When an As(Ge) center (site 2 of 2) in monoclinic IrPd3Ge2Si2 (space group Pm, no. 6) (12.5% As doping) is calculated with GGA-PBEsol, the electronic density of states near the Fermi level (within about 0.4 eV) is 0.267 states/eV per atom.